First-principles data

Crystal, Space group, System, Theory, Remark, Result
ZrAu2Al2, -, "(100) film, about 8 Å thick, with Ga for the outermost Al", HSE06 hybrid DFT, "doubtful: the cells may differ in a second way, such as a distortion that only some of them made, so their differences needn't come from the stated change", density of states within about 0.2 eV of the Fermi energy 0.414 states/eV per atom
Zn3MgHg2Be6Te12, Cm, -, HSE06 hybrid DFT, -, theoretical electronic band gap 1.57 eV